Calculated properties

Within HSE06 ΔSCF on r2SCAN+rVV10 geometries, a C atom (in C3H5O2; bonded to 2 O and C) of reacted EtCOOH (split into C3H5O2 (on Si) and H (on O)) on dehydrated amorphous SiO2 with strained, exposed Si sites and 1.4 free OH/nm² (surface coverage 0.69 nm⁻²) (remark: not checked against measurements; one small patch, and a learned potential made the glass; the surface is metastable, as it has a lower form; other products may be lower; less sure, as electrons probably drifted into a level that the hole pulls down) is found to have a core-level C 1s binding-energy shift (relative to C bonded to 2 O and C in gaseous EtCOOH) of 0.02 eV.